First-principles data

Within PBE, a sheet of Zr2HfSnTe8 (+0.8% biaxial strain in its plane) is found to have an E_strained − E_unstrained of 0.984 meV/atom and an avg. in-plane σ_2D (tension > 0) of 0.420 N/m. Ba2 O6 Ta1 Ti1 (P4/mmm) (+3.38% [100]/[001] shear strain) was studied in SevenNet-0 (machine-learned potential), where its E_strained − E_unstrained equals 4.167 meV/atom and its shear stress component equals 2.864 GPa. Within LDA, a sheet of Ge1 Se1 (biaxial in-plane strain ε = +2.25%) is found to have an E_strained − E_unstrained of 5.273 meV/atom and an avg. in-plane σ_2D (tension > 0) of 0.893 N/m. ordered ZrSi0.5Ge0.5 (Pmn21) (ε_biax = -3% in the (001) plane, all other strains zero) was studied in PET-OMat-S (machine-learned potential), where its E_strained − E_unstrained equals 34.21 meV/atom and its mean in-plane stress σ_∥ (positive = tensile) equals -10.66 GPa. Within PBEsol, fergusonite LaNbO4 (C2/c) (+1% biaxial strain in the (010) plane, other dimensions held) is found to have an E_strained − E_unstrained of 2.651 meV/atom and a mean in-plane stress σ_∥ (positive = tensile) of 3.209 GPa. Within PET-MAD-S 1.6 (machine-learned potential), CsCl-type RuSi (Pm-3m) (-1.5% equibiaxial strain in (110)) is found to have an E_strained − E_unstrained of 7.949 meV/atom and a mean in-plane stress σ_∥ (positive = tensile) of -7.107 GPa. Cs2LiSbI6 (Fm-3m) (+0.75% biaxial strain in the (001) plane) was studied in r²SCAN, where its E_strained − E_unstrained equals 0.377 meV/atom and its mean in-plane stress σ_∥ (positive = tensile) equals 0.184 GPa. F1 Fe1 O3 Sr2 (P4/nmm) (+0.5% equibiaxial strain in (001)) was studied in MACE-MPA-0 (machine-learned potential), where its E_strained − E_unstrained equals 0.404 meV/atom and its mean in-plane stress σ_∥ (positive = tensile) equals 0.877 GPa. ordered PbS0.5Se0.5 (P4/nmm) (+0.75% [100]/[001] shear strain) was studied in LDA, where its E_strained − E_unstrained equals 0.064 meV/atom and its shear stress component equals 0.098 GPa. Ge5 Si7 (P3m1) (-1.5% equibiaxial strain in (10-10)) was studied in Tersoff (force field), where its E_strained − E_unstrained equals 5.631 meV/atom and its mean in-plane stress σ_∥ (positive = tensile) equals -2.909 GPa. Within SevenNet-l3i5 (machine-learned potential), Al7 Co1 (Pmmm) (ε_biax = +1.5% in the (001) plane, all other strains zero) (remark: doubtful: it relaxed to a cell whose proportions differ from the given one's by over 8%) is found to have an E_strained − E_unstrained of 4.859 meV/atom and a mean in-plane stress σ_∥ (positive = tensile) of 3.293 GPa. Within MACE-MPA-0 (machine-learned potential), epsilon-Ag3Sn (Pmmn) (+1.2% biaxial strain in the (001) plane) is found to have an E_strained − E_unstrained of 1.267 meV/atom and a mean in-plane stress σ_∥ (positive = tensile) of 0.862 GPa. Within MACE-MPA-0 (machine-learned potential), Cd1 Mn2 Se4 Zn1 (Pm) (ε_biax = +3% in the (100) plane, all other strains zero) is found to have an E_strained − E_unstrained of 14.71 meV/atom and a mean in-plane stress σ_∥ (positive = tensile) of 2.829 GPa. As2 Co1 Na2 Ni1 (P-4m2) (-0.75% equibiaxial strain in (110)) was studied in PET-OMat-S (machine-learned potential), where its E_strained − E_unstrained equals 0.456 meV/atom and its mean in-plane stress σ_∥ (positive = tensile) equals -0.557 GPa. Within PBEsol, rhombohedral Ba2BiTaO6 (+3% equibiaxial strain in (10-10)) is found to have an E_strained − E_unstrained of 11.21 meV/atom and a mean in-plane stress σ_∥ (positive = tensile) of 5.079 GPa. ordered Cd0.25Zn0.75O (Amm2) (+4.5% equibiaxial strain in (001)) was studied in PBE, where its E_strained − E_unstrained equals 12.03 meV/atom and its mean in-plane stress σ_∥ (positive = tensile) equals 3.133 GPa.